Calculated properties

When RbF (Cmcm) is calculated with hybrid DFT (HSE06), the calculated energy gap is 8.0 eV. As measured, RbF (cubic NaCl, Fm-3m) has a band gap of 10.0 eV. When RbInAsH (P6₃mc) is calculated with PBE0, the calculated energy gap is 2.1 eV.